| crystal | symmetry | method | result |
|---|---|---|---|
| SrNb2O4 | Pnma | r²SCAN | density ρ 6.52 g/cm3; formation energy ΔE_cp relative to the most competing phases 280 meV per atom; crystal binding energy relative to isolated atoms 6.33 eV/atom; DOS at the Fermi level 0.08 per eV per atom |
| Al3TaO7 | P-1 | r²SCAN | density ρ 5.89 g/cm3; formation energy ΔE_cp relative to the most competing phases 65 meV per atom; crystal binding energy relative to isolated atoms 6.69 eV/atom |
| VMoTc2 | Fm-3m | r²SCAN | density ρ 9.91 g/cm3; formation energy ΔE_cp relative to the most competing phases 31 meV per atom; crystal binding energy relative to isolated atoms 5.90 eV/atom; DOS at the Fermi level 0.80 per eV per atom |
| BiRh2O3F3 | P31m | r2SCAN+rVV10 | density ρ 7.15 g/cm3; formation energy ΔE_cp relative to the most competing phases 210 meV per atom; crystal binding energy relative to isolated atoms 4.32 eV/atom |